When an O atom (in C5MoO5; bonded to C; one of 5 alike) of reacted Mo(CO)6 (split into C5MoO5 (on Cu) and CO (on Cu)) on adsorbate-free Cu (100) facet (adsorbed at a surface density of 0.99 × 10¹⁴ per cm²) is calculated with RPBE ΔSCF on r2SCAN+rVV10 geometries (remark: its lab check passed, but had no case like this; other products may be lower), the BE(O 1s) relative to the Fermi edge with single-line experimental calibration is 532.08 eV.
We ran ωB97M-V/SMD//B3LYP-D4 with no outer waters on the aqueous conversion of [Mo(C2H4NO2)(OH)3(H2O)] (distorted octahedral, triplet, ligand bound by 1 amine N and 1 carboxyl O) to [MoO(C2H4NO2)(OH)(H2O)2] (octahedral, singlet, ligand bound by 1 amine N and 1 carboxyl O) (balanced by liquid water; ligand, in any protonation state: glycinate) (remark: not checked against measurements) and found that its standard Gibbs energy difference (products − reactants) at 25 °C is 9.4 kJ/mol.